DFT results

According to GGA-PBEsol, monoclinic In2AlGaN3As (Cm) has an average volume per atom of 15.4 Å3/atom.